Calculated properties

PBEsol on r2SCAN+rVV10 geometries gives a β-Ga2O3(010) slab in vacuum (10 cation layers, bulk space group C2/m) (hkl in the 12.2 × 3.0 × 5.8 Å cell setting, 2 NH3/69 Å² adsorbed on each face) (remark: not checked against measurements) a surface energy σ (mean of both faces, relative to the crystal and free NH3 at 0 K) of 0.58 J/m^2, an energy relative to the bulk β (C2/m) phase and free NH3 at 0 K of 125.0 meV per cation and an E_ads per NH3 on the clean slab (negative if exothermic) of -1.688 eV.
r2SCAN+rVV10 predicts that a hexagonal wurtzite GaN(0001) slab between the N-terminated (111) surfaces of two ZrN electrodes shorted together (8-cation-layer monodomain film, abrupt interfaces, NaCl-type ZrN strained to match) (remark: not checked against measurements) has a principal strain ε_min of the electrode constrained to the film lattice (negative if compressive) of -1.7 % and an algebraically larger principal strain of the electrode made commensurate with the film (compression negative) of -1.7 %.
r2SCAN+rVV10 gives a shorted metal-ferroelectric-metal structure of Pca2_1 Hf0.5Zr0.5O2(001) with Mo(110) as top and bottom electrodes (8 cation planes thick, ordered alloy, bcc Mo strained to fit the film, abrupt single-domain model, polarization counted from cubic fluorite, with W in place of all the outermost cations and 1 O added for each outermost cation at its top interface, polarized away from the top interface, at the interface that the polarization points toward) (remark: not checked against measurements; the film became distorted at an interface; the film reconstructed here) a 2D density of Zr(film)···Mo(electrode) close contacts of 13.9 per nm², a minimum distance between Zr in the film and Mo in the electrode of 2.82 Å and a mean interfacial bond length between film Zr and electrode Mo of 3.21 Å.
scalar-relativistic r2SCAN predicts that an isolated neutral Si–Xe atom pair (lowest-energy state found, μ > 0 for Xe(δ+) polarity) has a net electric dipole at a pair distance of 2 Å of 3.98 D, a net electric dipole at a pair distance of 2.2 Å of 3.67 D, a net electric dipole at a pair distance of 2.4 Å of 3.24 D, a net electric dipole at a pair distance of 2.6 Å of 2.78 D and a net electric dipole at a pair distance of 2.8 Å of 2.32 D.
HSE06 ΔSCF on r2SCAN geometries predicts that Au on Ga's site in InGaZnO4 (P2/m) (Ga and Zn ordered in rows, charge 0, atom: Zn with 5 O at 1.91 to 2.42 Å, 3.7 Å from the defect) (remark: such values missed their lab check, which had only other elements) has a Zn 2p binding energy shift with respect to the pristine bulk of -0.28 eV.
DFT-r2SCAN predicts that a Zn atom (bonded to 4 O; 2.95 Å from the defect) at interstitial H (charge -1; as H on metal; nearest metals In at 1.9 Å, In at 1.9 Å, Ga at 2.7 Å, Zn at 3.0 Å and Zn at 3.0 Å) in a-In–Ga–Zn–O with cation ratio In:Ga:Zn = 3:1:1 (remark: such values missed their lab check; a learned potential made the glass; usually not the lowest form at this charge; includes a lasting rearrangement of the glass) has a zinc-67 quadrupolar coupling C_Q of 15.2 MHz and an asymmetry parameter η of the electric field gradient tensor of 0.75.
DFT-r2SCAN gives an O atom (bonded to 1 In and 2 Ga; 3.67 Å from the defect) at interstitial H (charge -1; as a hydroxyl; nearest metals Ga at 2.3 Å, Ga at 2.4 Å, Ga at 2.5 Å, In at 2.5 Å and In at 2.8 Å) in a-In–Ga–Zn–O with cation ratio In:Ga:Zn = 2:3:1 (remark: not checked against measurements; a learned potential made the glass; it may ionize in a larger cell; metals trap two of the electrons, and in HSE06 such forms are almost never as stable as charge +1; without the cell's charged background, about 0.2 eV higher per unit of positive charge; with the core hole its sign may differ) an O 1s binding energy shift in the initial-state approximation, relative to the O mean in the pristine film of -0.21 eV and a ΔEB(O 1s, initial state) with respect to the same site in the defect-free cell of 0.46 eV.
DFT-HSE06 predicts that interstitial H in alpha-quartz SiO2 (P3221) (charge 0, spin 1/2, about C2 symmetry, nucleus: Si with 4 O at 1.61 Å, 2.81 Å from the atom with the most spin, mean of 2 alike) (remark: this charge is never the stable one; the isotropic part lacks core polarization) has a Si-29 contact hyperfine constant of 1.44 MHz and a ²⁹Si anisotropic hyperfine parameter b (with A∥ = a + 2b) of -0.65 MHz.
r2SCAN+rVV10//rev-vdW-DF2 predicts that the CH3C adlayer on the Al-terminated Al3Ti(110) surface (A = 1.4 nm²) (remark: not checked against measurements) has an adlayer formation energy per adsorbate at 0.7/nm², with gaseous CH4 and H2 as reference states of 2.18 eV, an adlayer formation energy per adsorbate at 2.9/nm², with gaseous CH4 and H2 as reference states of 2.22 eV, an adlayer formation energy per adsorbate at 4.3/nm², with gaseous CH4 and H2 as reference states of 2.26 eV and an adlayer formation energy per adsorbate at 5.0/nm², with gaseous CH4 and H2 as reference states of 2.32 eV.
RPBE//r2SCAN+rVV10 gives the removal of one surface atom as Ag(g) on clean (100) surface of silver (cell area 1.33 nm²) (remark: not checked against measurements; an upper bound) an E_removal (easiest site found, any ligands from the surface) of 2.36 eV.
one-shot HSE06 on r2SCAN+rVV10 orbitals and geometries predicts that a free-standing (001) film of 4 cation layers cut from antipolar orthorhombic (Pbca) Hf0.5Zr0.5O2 (indexed on a 10.0 × 5.2 × 5.1 Å cell, Hf and Zr in alternate planes, bare) (remark: this method missed its lab check; the k-mesh can miss a band edge) has an ionisation energy from the bulk band edge (mean of both faces) of 8.18 eV.
DFT-PBEsol gives polar o-ZrO2 with 6.25% of the cations replaced by Y and 1.56% of the O sites left vacant as compensation ((111) epitaxial film, 0% biaxial strain, alloy modeled by one Zr30Y2O63 SQS) (remark: not checked against measurements) an average low-frequency dielectric constant at constant strain of 26.6, an out-of-plane static dielectric constant at fixed strain of 26.4, an average ion-clamped dielectric constant ε∞ of 5.42, a static relative permittivity εr along the long axis a at constant strain of 22.4, an ε22^S (static) of 28.4 and a clamped static relative permittivity along the polar axis c of 29.1.
ωB97X-D3(BJ) gives the gas-phase reaction Ru(chd)(CO)2 + cyclo[NHSiH2NHSiH2] → RuH(cyclo[NSiH2NHSiH2])(chd)(CO)2 (second reactant: a molecular model of a silazane ring of two Si; surface modeled: silicon nitride; chd: 1,3-cyclohexadiene) (remark: the pair has a much lower bound form, so the molecule may stay on the site instead; a structure keeps a stray imaginary mode; the path may end in a higher isomer of the product) a 298 K reaction entropy at 1 bar of -172.0 J/(mol K) and a ZPE correction to ΔH_rxn of -3.3 kJ mol⁻¹.
DFT-PBEsol gives cation-codoped polar orthorhombic HfO2 containing Lu (12.5% of cation sites) and Nb (12.5% of cation sites) (fully relaxed, single Hf24Lu4Nb4O64 SQS) (remark: not checked against measurements) an a-axis lattice parameter of 5.235 Å, a b lattice parameter of 5.023 Å and a unit-cell parameter c of 5.052 Å.
optB88-vdW//rev-vdW-DF2 predicts that adsorbed layer of O atoms on Si-terminated tetragonal WSi2(112) (A = 1.24 nm²) (remark: not checked against measurements; lies above a mixture of thinner and denser layers in rev-vdW-DF2) has an average formation energy per adsorbate at a coverage of 2.4 nm⁻², relative to gas-phase O2 of -3.57 eV and an average formation energy per adsorbate at a coverage of 4.8 nm⁻², relative to gas-phase O2 of -3.67 eV.
ωB97M-V//ωB97X-D3(BJ) gives the WCl2(NH2) + Cl⁺ + 2e⁻ channel in the electron ionization of gas-phase WCl3(NH2) (remark: not checked against measurements) a thermodynamic threshold energy at 0 K of 16.75 eV.